Simulation summary

At the HSE06 level, Cu₃Co₂Pt (space group P6̄m2) shows a density of states within about 0.2 eV of the Fermi energy of 0.318 states/eV per atom, a spin polarization P close to the Fermi level of -20.57 % and a maximum site-projected spin moment of 2.163 μ_B.
According to optB88-vdW, GaZnLa (space group Ima2) (at the lattice parameters of LaZnAl) has a density of states within about 0.2 eV of the Fermi energy of 0.445 states/eV per atom.
At the HISS level, TiSi (space group P63/mmc) shows an average volume per atom of 14.5 Å^3/atom.
According to SCAN, GaInNi₄Ti₆ (space group I4/mmm) has a density of states within about 0.4 eV of the Fermi energy of 0.976 states/eV per atom.